Calculated properties

r2SCAN run on Sc4GeS3 (I4/mmm) finished: density = 3.90 g/cm³, energy above competing phases = -6 meV/atom, states at Fermi level = 0.37 per eV per atom
r2SCAN+D4 run on C13H7N3Se (P21) finished: magnetic moment = 0.0 μB per atom